First-principles data

When InZr2C MAX phase (-1% uniaxial strain along [0001]) is calculated with DFT-PBEsol, the density of states within about 0.2 eV of the Fermi energy is 0.290 states/eV per atom, the E_strain is 1.230 meV atom⁻¹ and the applied uniaxial stress (σ > 0 for tension) is -2.118 GPa. We ran revPBE on ScVMo2 intermetallic in P2/m and found that its density of states within about 0.2 eV of the Fermi energy is 1.075 states/eV per atom and its average Fermi velocity is 3.543 10⁵ m/s. We ran DFT-PBEsol on Zr5CN4 in R-3m and found that its density of states within about 0.2 eV of the Fermi energy is 0.332 states/eV per atom. We ran WC on Li2AgHF2 in P-3m1 (-1.5% biaxial strain in the (0001) plane) (remark: doubtful) and found that its density of states within about 0.2 eV of the Fermi energy is 0.087 states/eV per atom.